Calculated properties

DFT-HSE06 predicts that CaRhO6Br (P312, trigonal) (lattice parameters set to CaRhO6I values) has a computed bandgap energy of 1.66 eV. DFT-HSE06 predicts that AlBN2 (P-4m2, tetragonal) (ε_biax = +1% in the (001) plane) has a computed bandgap energy of 4.00 eV. DFT-PBEsol predicts that antimony(III) oxide fluoride (Pna21, orthorhombic) has a computed bandgap energy of 3.51 eV. RS-DDH gives TiZrSnS6 (Cm, monoclinic) a computed bandgap energy of 1.18 eV. LDA (VWN) gives HfMoS3Te (P3m1, trigonal) a computed bandgap energy of 0.00 eV. DFT-r2SCAN gives Cs2PoBrCl5 (I4mm, tetragonal) a computed bandgap energy of 3.41 eV. DFT-HSE06 gives MoGaAs (P4/nmm, tetragonal) a computed bandgap energy of 0.00 eV. GW (G0W0 from r2SCAN) predicts that ordered In0.5Al0.5O (Cm, monoclinic) has a computed bandgap energy of 1.46 eV. r2SCAN+D3(BJ) predicts that In2ZrN2 (R-3m) has a computed bandgap energy of 0.32 eV. rVV10 predicts that AgHSe (Aem2, orthorhombic) (ε_biax = +2% in the (100) plane) has a computed bandgap energy of 1.13 eV. r2SCAN+D3(BJ) predicts that HfTiZr2S6Se2 (Cm, monoclinic) has a computed bandgap energy of 0.70 eV. SCAN0 gives GeSi5 (I-4m2, tetragonal) (at p = 3 GPa) a computed bandgap energy of 1.82 eV.